First-principles data

## Ga2Al3As3Sb2 (Imm2), (100) surface, 8.3 Å film
r²SCAN results
conduction band minimum below the vacuum level: 4.0 eV

## trigonal In2Ca2S5 (P-3m1, no. 164), freestanding sheet, number of layers: 2
rVV10 results
conduction band minimum below the vacuum level: 5.2 eV

## ordered In0.5Ga0.5Te, Pb substituting for In in a sheet, 1 in every 9 substituted
HSE results
remark: doubtful
conduction band minimum below the vacuum level: 4.2 eV

## monoclinic NiMnSc2O6(010) surface (P21/c, no. 14), 10.7 Å thin film
HSE results
remark: not the ground state
conduction band minimum below the vacuum level: 4.2 eV

## orthorhombic GaIn2As3(110) surface (C2221, no. 20), 17.0 Å thin film
r²SCAN results
conduction band minimum below the vacuum level: 3.8 eV

## orthorhombic CdTe(100) surface (Pnma, no. 62), 14.1 Å thin film
sX-LDA results
conduction band minimum below the vacuum level: 5.0 eV
experiment: CdTe (zinc blende, F-43m): electron affinity = 4.3 eV

## monoclinic CrLiBr4 (P2/m, no. 10), freestanding sheet, number of layers: 3
rVV10 results
conduction band minimum below the vacuum level: 5.4 eV

## orthorhombic TiZnN2(010) surface (Pna21, no. 33), 9.7 Å thin film
r2SCAN+rVV10 results
conduction band minimum below the vacuum level: 2.6 eV

## MgZn4Se5 (I-4), (100) surface, 18.0 Å film
LDA results
conduction band minimum below the vacuum level: 4.9 eV

## triclinic LiCN4H2O (P-1, no. 2), freestanding sheet, 1-layer-thick film
PBEsol+D3 results
conduction band minimum below the vacuum level: 1.2 eV

## orthorhombic KAs(001) surface (P212121, no. 19), 11.5 Å thin film
HISS results
conduction band minimum below the vacuum level: 0.9 eV

## rhombohedral ZnMgLi2N2(11-20) surface (R3m, no. 160), 8.7 Å thin film
GGA-PBEsol results
conduction band minimum below the vacuum level: 2.8 eV

## Sr2RuH6 (Fm-3m), (110) surface, 10.6 Å film
rVV10 results
conduction band minimum below the vacuum level: 2.3 eV

## ordered InP0.75As0.25, film with its surfaces parallel to the (11-20) planes, ~10 Å thick ({110} of the parent cubic lattice), outermost As replaced by Sb
GGA-PBEsol results
conduction band minimum below the vacuum level: 4.1 eV

## SnZrS4, freestanding sheet
LDA results
conduction band minimum below the vacuum level: 6.5 eV

## tetragonal BiAgSr(001) surface (P4/nmm, no. 129), 7.5 Å thin film
r²SCAN results
conduction band minimum below the vacuum level: 2.3 eV

## CaO2, (001) film, about 14 Å thick, with Sr for the outermost Ca
HLE16 results
conduction band minimum below the vacuum level: 1.8 eV

## tetragonal Be2SrN2(101) surface (I4/mcm, no. 140), 8.9 Å thin film
optB86b-vdW results
conduction band minimum below the vacuum level: 2.3 eV

## tetragonal RbCsBr2F2(100) surface (I4mm, no. 107), 8.3 Å thin film
HSE results
conduction band minimum below the vacuum level: 2.4 eV

## UCdO4 (Cmmm), (010) surface, 7.1 Å film
HSE results
conduction band minimum below the vacuum level: 4.0 eV

## KCaAs (P4/nmm), (100) surface, 7.6 Å film
r2SCAN+D3(BJ) results
conduction band minimum below the vacuum level: 2.5 eV

## Ti2Hf3S4Se6, freestanding sheet
r²SCAN results
conduction band minimum below the vacuum level: 5.3 eV

## monoclinic Sn4ZrS2Se8 (Cm, no. 8), freestanding sheet, number of layers: 2
r2SCAN-L results
conduction band minimum below the vacuum level: 5.5 eV

## tetragonal Zn2MgSSe2(100) surface (I-4m2, no. 119), 9.9 Å thin film
HSE results
conduction band minimum below the vacuum level: 3.4 eV

## triclinic CdPb2S2Se(010) surface (P1, no. 1), 8.4 Å thin film
HISS results
conduction band minimum below the vacuum level: 3.6 eV

## orthorhombic ordered Ge0.25Si0.75(100) surface (Pmmn, no. 59), H-terminated 9.7 Å slab
HISS results
conduction band minimum below the vacuum level: 3.2 eV

## Mg2CdZnO4 (I-42m), (100) surface, 11.8 Å film
GGA-PBEsol results
conduction band minimum below the vacuum level: 5.9 eV

## tetragonal Zn4CdS3Se2(100) surface (I-4m2, no. 119), 7.8 Å thin film
GGA-PBEsol results
conduction band minimum below the vacuum level: 3.9 eV

## tetragonal PtLi2F6(100) surface (P42/mnm, no. 136), 9.3 Å thin film
HISS results
conduction band minimum below the vacuum level: 7.7 eV

## orthorhombic CoScP(010) surface (Pnma, no. 62), 3.7 Å thin film
HISS results
conduction band minimum below the vacuum level: 2.9 eV

## monoclinic NiYF5(110) surface (C2/c, no. 15), 10.1 Å thin film
HSE results
remark: not the ground state
conduction band minimum below the vacuum level: 4.0 eV

## tetragonal CaRbCsCl4(100) surface (I4mm, no. 107), 8.0 Å thin film
GAM results
conduction band minimum below the vacuum level: 1.5 eV